The C-S pair (C_{O}–S_{O}) in monoclinic HfO2 (charge +1, spin 1/2, on the O site with 3 Hf at a mean 2.08 Å and the O site with 3 Hf at a mean 2.08 Å, about C1 symmetry, nucleus: O with 3 Hf at 2.04 to 2.16 Å, 3.93 Å from the atom with the most spin) was studied in r2SCAN on HSE06 geometries, where its oxygen-17 quadrupole coupling constant (QCC) equals 0.95 MHz and its spin density integrated over the atom's Voronoi cell equals 0.022 electrons.